DFT results

Task: estimate the r²SCAN result for tetragonal AgInGeSe4 (space group I-4) (+1% [001] uniaxial strain).
Answer: computed band gap 1.34 eV
Measurements on unstrained AgInGeSe4 (tetragonal) find a band gap of 1.58 eV.

Q: What does optB88-vdW give for HfTiTe6 (space group Pm)?
A: The computed band gap is 0.00 eV.

Q: What does HSEsol give for orthorhombic HfTiN (space group Cmmm)?
A: The computed band gap is 0.00 eV.

Q: What does GW (G₀W₀@PBE) give for monoclinic KAgZn3S3O (space group Cm)?
A: The computed band gap is 1.38 eV.